DFT results

orthorhombic Al3Ru2Ni3 (space group Pmm2, orthorhombic)
functional: PET-OMat-S (machine-learned potential)
formation energy: -0.40 eV per atom

high quartz (silica), under biaxial strain of -0.8% in the (11-20) plane
functional: MACE-MPA-0 (machine-learned potential)
energy relative to the unstrained cell: 1.200 meV/atom
mean in-plane stress, positive in tension: -1.714 GPa